| Crystal | Case | Functional | Remark | E_def of the sheet [eV] |
|---|---|---|---|---|
| one Mg atom on free-standing monolayer 1T-PtSe2 with one Se vacancy in the upper face | at the transition state for passing through | r2SCAN+rVV10 | - | 4.63 |
| single Sb atom on freestanding pristine monolayer 1H-NbS₂ | at the highest point of the minimum-energy path through the sheet | rev-vdW-DF2 | - | 6.20 |
| one Mo atom on free-standing monolayer 1H-MoSe2 with a vacancy of one Mo and three of its Se neighbours (cut from the upper face) | at the highest point of the minimum-energy path through the sheet | r2SCAN+rVV10 | a lower path may be missing | 1.38 |
| Bi adatom on a free-standing GaSe monolayer containing a single top-layer Se vacancy | at the highest point of the minimum-energy path through the sheet | r2SCAN+rVV10 | - | 5.05 |
| single Sn atom on freestanding pristine monolayer InSe | at the highest point of the minimum-energy path through the sheet | r2SCAN+rVV10 | - | 4.17 |
| one nickel atom on free-standing monolayer 1H-MoTe₂ with oxygen in place of one tellurium of the upper face | at the highest point of the minimum-energy path through the sheet | r2SCAN+rVV10 | - | 1.61 |
| one V atom on free-standing pristine monolayer h-BN | at the transition state for passing through | r2SCAN+rVV10 | - | 11.92 |
| single Ta atom on suspended 1H-MoS₂ monolayer with three S-column vacancies surrounding a single ring | at the highest point of the minimum-energy path through the sheet | r2SCAN+rVV10 | - | 2.80 |
| one Hf atom on a free-standing pristine PtSe₂ monolayer with the octahedral 1T structure | at the highest point of the minimum-energy path through the sheet | r2SCAN+rVV10 | - | 5.66 |
| one Rh atom on free-standing monolayer 1H-MoS2 with O in place of both S atoms of one column | at the transition state for passing through | r2SCAN+rVV10 | - | 7.05 |